Formula; Symmetry; Case; Method; Remark; Full width at half maximum of the emission band at 300 K for electron capture at charge 0 [eV]
monoclinic GaAl7N8; No. 8; Pd(Al), an ordered alloy, on the 2a site with 4 N neighbours at a mean 1.90 Å; DD-RSH-CAM; -; 0.55
cubic InAl3P4; No. 215; Sn(P), an ordered alloy; DD-RSH-CAM; this method missed its lab check on levels; 0.31